DFT results

Crystal; Space group; Case; Method; Mean surface energy [J/m²]; Mean tensile surface stress averaged over directions [N/m]
ordered CaIn4.5Ga0.5; P4/mmm, No. 123; (101) face, terminated by Ga (out of InGa) over half a layer of In and CaIn and, on the other side, terminated by half a layer of In over In (out of InGa) and 2 In; DFT (r2SCAN); 0.53; 0.9
nowackiite (Cu6Zn3As4S12); -; (11-20) face, terminated by As over S and ZnS and, on the other side, terminated by CuS over ZnS; DFT (r2SCAN); 0.47; -0.2